DFT results

Compound, Symmetry, Case, Method, Remark, Absorption onset (α = 1 μm⁻¹) [eV]
Cs₅Na₃Br₈, No. 47, "gap: G0W0, wavelength: 589, thickness: 500", "r²SCAN+rVV10 with independent particles and G0W0's gap, where absorption reaches 1 per μm", -, 6.51
YMgScSe₄, No. 74, "gap: own, wavelength: 589, thickness: 500", "r²SCAN with independent particles and r²SCAN's gap, where absorption reaches 1 per μm", 0.60 eV above the gap, 2.23
Li₃CaVN₃, No. 12, "gap: HSE06, wavelength: 589, thickness: 500", "r²SCAN+rVV10 with independent particles and HSE06's gap, where absorption reaches 1 per μm", -, 1.38
LiH₆AsO₆, No. 143, "gap: HSE06, wavelength: 589, thickness: 500", "r²SCAN+rVV10 with independent particles and HSE06's gap, where absorption reaches 1 per μm", "by direct transitions alone, 0.47 eV above the indirect gap", 6.56
Cs2InAsCl6, Fm-3m, "gap: own, wavelength: 589, thickness: 500", "r²SCAN+rVV10 with independent particles and r²SCAN+rVV10's gap, where absorption reaches 1 per μm", -, 0.36
BeCO₃, No. 40, "gap: HSE06, wavelength: 589, thickness: 500", "r²SCAN with independent particles and HSE06's gap, where absorption reaches 1 per μm", "by direct transitions alone, 0.24 eV above the indirect gap", 8.06
HfONH, No. 62, "gap: HSE06, wavelength: 589, thickness: 500", "r²SCAN+D4 with independent particles and HSE06's gap, where absorption reaches 1 per μm", "by direct transitions alone, 0.22 eV above the indirect gap", 4.56
Rb₂LiIrF₆, No. 225, "gap: HSE06, wavelength: 589, thickness: 500", "r²SCAN with independent particles and HSE06's gap, where absorption reaches 1 per μm", -, 4.77
Na₂MgIn₂S₅, No. 160, "gap: HSE06, wavelength: 589, thickness: 500", "r²SCAN+rVV10 with independent particles and HSE06's gap, where absorption reaches 1 per μm", "by direct transitions alone, 1.53 eV above the indirect gap", 2.70
MgIn₂Se₄, No. 166, "gap: G0W0, wavelength: 589, thickness: 500", "r²SCAN with independent particles and G0W0's gap, where absorption reaches 1 per μm", -, 1.91
ZrSnS₃, No. 62, "gap: HSE06, wavelength: 589, thickness: 500", "r²SCAN+rVV10 with independent particles and HSE06's gap, where absorption reaches 1 per μm", 0.33 eV above the gap, 1.86
Ag5Hg2Cl9, C2/m, "gap: HSE06, wavelength: 589, thickness: 500", "r²SCAN with independent particles and HSE06's gap, where absorption reaches 1 per μm", "by direct transitions alone, 1.08 eV above the indirect gap", 2.72
TlLuF₆, No. 174, "gap: HSE06, wavelength: 589, thickness: 500", "r²SCAN+rVV10 with independent particles and HSE06's gap, where absorption reaches 1 per μm", -, 5.60
KNH₂, No. 11, "gap: G0W0, wavelength: 589, thickness: 500", "r²SCAN with independent particles and G0W0's gap, where absorption reaches 1 per μm", -, 5.06
In4SbP3, P-4m2, "gap: HSE06, wavelength: 589, thickness: 500", "r²SCAN with independent particles and HSE06's gap, where absorption reaches 1 per μm", -, 0.62
LaScSe₃, No. 62, "gap: HSE06, wavelength: 589, thickness: 500", "r²SCAN with independent particles and HSE06's gap, where absorption reaches 1 per μm", -, 2.43
Cd₁₃Sb₁₀, No. 2, "gap: HSE06, wavelength: 589, thickness: 500", "r²SCAN+rVV10 with independent particles and HSE06's gap, where absorption reaches 1 per μm", "by direct transitions alone, 0.21 eV above the indirect gap", 0.74
NaSbS₂, No. 7, "gap: HSE06, wavelength: 589, thickness: 500", "r²SCAN with independent particles and HSE06's gap, where absorption reaches 1 per μm", -, 1.42
CaAlF5, Pnma, "gap: HSE06, wavelength: 589, thickness: 500", "r²SCAN with independent particles and HSE06's gap, where absorption reaches 1 per μm", -, 10.02
Li₂(IO₃)₂(O₂), No. 1, "gap: HSE06, wavelength: 589, thickness: 500", "r²SCAN with independent particles and HSE06's gap, where absorption reaches 1 per μm", "by direct transitions alone, 0.05 eV above the indirect gap", 3.93
Ag₂PdCl₆, No. 162, "gap: own, wavelength: 1100, thickness: 500", "r²SCAN with independent particles and r²SCAN's gap, where absorption reaches 1 per μm", "by direct transitions alone, 0.32 eV above the indirect gap", 0.71
KReO4, I41/a, "gap: HSE06, wavelength: 589, thickness: 500", "r²SCAN with independent particles and HSE06's gap, where absorption reaches 1 per μm", -, 5.83
CsPH₂, No. 11, "gap: G0W0, wavelength: 589, thickness: 500", "r²SCAN with independent particles and G0W0's gap, where absorption reaches 1 per μm", -, 4.28
Cs₂CuVS₄, No. 70, "gap: HSE06, wavelength: 589, thickness: 500", "r²SCAN+rVV10 with independent particles and HSE06's gap, where absorption reaches 1 per μm", "by direct transitions alone, 0.37 eV above the indirect gap", 2.66
GeSiP₂, No. 160, "gap: HSE06, wavelength: 589, thickness: 500", "r²SCAN with independent particles and HSE06's gap, where absorption reaches 1 per μm", "by direct transitions alone, 1.55 eV above the indirect gap", 2.67
CaAgP, No. 62, "gap: HSE06, wavelength: 589, thickness: 500", "r²SCAN with independent particles and HSE06's gap, where absorption reaches 1 per μm", -, 1.41
GaTaO₄, No. 65, "gap: HSE06, wavelength: 589, thickness: 500", "r²SCAN with independent particles and HSE06's gap, where absorption reaches 1 per μm", -, 4.27
Rb2TeSe4, C2/m, "gap: G0W0, wavelength: 589, thickness: 500", "r²SCAN+rVV10 with independent particles and G0W0's gap, where absorption reaches 1 per μm", "by direct transitions alone, 0.12 eV above the indirect gap", 2.09
KLiSi₂O₅, No. 4, "gap: HSE06, wavelength: 589, thickness: 500", "r²SCAN with independent particles and HSE06's gap, where absorption reaches 1 per μm", -, 6.89
ScHCl₂, No. 194, "gap: HSE06, wavelength: 589, thickness: 500", "r²SCAN+rVV10 with independent particles and HSE06's gap, where absorption reaches 1 per μm", "by direct transitions alone, 0.03 eV above the indirect gap", 4.19
NaGeCl3, R-3, "gap: G0W0, wavelength: 589, thickness: 500", "r²SCAN+rVV10 with independent particles and G0W0's gap, where absorption reaches 1 per μm", -, 6.02
Pb2HgF6, P31c, "gap: HSE06, wavelength: 589, thickness: 500", "PBEsol with independent particles and HSE06's gap, where absorption reaches 1 per μm", "by direct transitions alone, 0.33 eV above the indirect gap", 4.50